CSi3 (R3m), (11-20) surface, 5.1 Å film by GGA-PBE => electron work function 5.0 eV
α-trisilicon tetranitride, V(Si) (q = 0) defect (site 2 of 2), calculated in a cell of 28 atoms by PBE+D3(BJ) (remark: doubtful: the cell, or its vacuum, may be too small for this result) => cell spin magnetic moment 0.000 μ_B, maximum local spin moment 0.000 μ_B
ordered PbS₀.₅Se₀.₅ (#166), (112̄0) surface, d_slab = 4.2 Å by GGA-PBEsol => E_vac − E_VBM 4.8 eV
ordered AlP₀.₅As₀.₅ (#115), (100) surface, d_slab = 17.9 Å by PBE+D3 => electron affinity (EA) 4.4 eV
ordered Hf₀.₅Zr₀.₅N (#141) by PET-OMAD-S (machine-learned potential) => atomic volume 12 Å³ per atom
wurtzite indium monophosphide (#186), (101̄0) surface, d_slab = 7.3 Å by GGA-PBEsol (remark: doubtful: it includes the strain energy of another functional's geometry) => γ_surf 0.6 J m⁻² [experiment: InP (F-43m): surface energy 0.86 J/m² (single crystal, (110) face, indentation bend fracture)]
V2RuCoSi2 (Pmn21) by RPBE => density of states within about 0.4 eV of the Fermi energy 0.906 states/eV per atom
chalcopyrite AgInSe2 (I-42d), (110) surface, 13.1 Å film by r²SCAN => γ_surf 0.3 J m⁻²
α-quartz silicon(IV) oxide (#152), V(O) (q = 0) defect, calculated in a cell of 27 atoms by HSE06@PBE => computed largest gap near EF 6.964 eV, computed energy gap between occupied and unoccupied states 6.964 eV [experiment: undoped SiO2 (quartz, P3121): band gap 9.0 eV (approximate)]
CoMnSeTe (#156), (112̄0) surface, d_slab = 8.0 Å by DFT-LDA (remark: doubtful) => net magnetic moment μ 0.9 μB per atom
ordered Sb₂S₁.₅Se₀.₅Te, V(Te) (q = 0) defect (6-fold site) in a sheet, calculated in a cell of 20 atoms by GGA-PBEsol (remark: doubtful) => cell spin magnetic moment 0.211 μ_B, maximum local spin moment 0.025 μ_B
ScTiN2 (R-3m) by PW91 => density of states within about 0.4 eV of the Fermi energy 0.300 states/eV per atom
Sn₂CuAu, slab cut parallel to the (101̄0) plane, slab thickness of about 7 Å by GGA-PBEsol => a-axis length 4.231 Å, cell parameter along the b axis 5.233 Å, average nearest-neighbor distance 2.634 Å, thickness between the outermost atoms 5.672 Å
ZrMoS3Te (P3m1), Hf substituting for Zr, 1 in 4 by PBE+D3(BJ) => substitution energy E_sub 0.1 eV
MnFe3 (P-6m2), (11-20) surface, 6.1 Å film by GGA-PBEsol (remark: doubtful) => density of states within about 0.2 eV of the Fermi energy 2.061 states/eV per atom
indium mononitride, (112̄0) surface, d_slab = 3.5 Å by DFT-LDA (remark: doubtful: it includes the strain energy of another functional's geometry) => γ_surf 1.4 J m⁻²
ZrTe2 (P-3m1), Br substituting for Te, under -0.75% of biaxial strain in the (0001) plane, 1 in 18 by PBE+D3(BJ) => density of states within about 0.4 eV of the Fermi energy 0.371 states/eV per atom
antifluorite diiridium phosphide, Te(P) defect, 1 out of 8 by r²SCAN => density of states within about 0.4 eV of the Fermi energy 0.273 states/eV per atom
Ga₃As₂Sb (#119), Zn(Ga) defect (next to 4 As), 1 out of 15 by PBE+D3(BJ) => substitution energy E_sub 0.5 eV
Al₆P₂NAs₃ (#157) by HSE06+D3(BJ) => computed largest gap near EF 1.461 eV, computed energy gap between occupied and unoccupied states 1.461 eV
MnZn (Pm-3m), (110) surface, 10.4 Å film by GGA-PBEsol => density of states within about 0.2 eV of the Fermi energy 0.782 states/eV per atom, DOS spin polarization near EF -56.88 %, maximum local spin moment 3.361 μ_B
tin(IV) oxide (#122), (110) surface, d_slab = 6.2 Å by HSE06@PBE => electron affinity (EA) 5.9 eV [experiment: SnO2 (P42/mnm): electron affinity 4.8 eV]
InAlGaSe2S, sheet by r²SCAN => average nearest-neighbor distance 2.422 Å, thickness between the outermost atoms 5.233 Å, a-axis length 3.790 Å, cell parameter along the b axis 19.74 Å, mean Ga–neighbor distance (4 nearest neighbors) 2.470 Å, mean Al–neighbor distance (4 nearest neighbors) 2.424 Å
ordered Ta₀.₅Nb₀.₅As (#44), (010) surface, d_slab = 3.4 Å by LAK (remark: doubtful: it includes the strain energy of another functional's geometry) => γ_surf 1.5 J m⁻²
HfTiSi2 (Pmn21), (010) surface, 13.3 Å film by PET-OMAD-S (machine-learned potential) => γ_surf 2.6 J m⁻²
double perovskite barium yttrium niobate by r²SCAN => a-axis length 8.460 Å, crystal density 6.060 g/cm3, average nearest-neighbor distance 2.219 Å, shortest interatomic distance 1.995 Å [experiment: a = 8.436 Å, density 6.11 g/cm³]
orthorhombic perovskite monostrontium ruthenate, (100) surface, d_slab = 5.5 Å by GGA-PBEsol => γ_surf 1.1 J m⁻²
ordered Mg₀.₅Zn₀.₅O (#12) by r2SCAN+D3(BJ) => atomic volume 9 Å³ per atom
Cu₃Pt₂ (#166) by GGA-PBEsol => density of states within about 0.2 eV of the Fermi energy 0.457 states/eV per atom
InAlS3 (R-3), (10-10) surface, 5.5 Å film by PBE+D3 => computed direct band gap 1.734 eV
In₂Zn₃Te₆ (#156), Hg(In) defect (4-fold site), 1 out of 6 by GGA-PBEsol (remark: doubtful: it includes the strain energy of another functional's geometry) => substitution energy E_sub 0.3 eV
hexagonal rhenium diboride, V(B) (q = 0) defect, calculated in a cell of 54 atoms by r²SCAN => mean outward relaxation of the nearest neighbours around the defect -0.034 Å, maximum atomic displacement in the host lattice 0.044 Å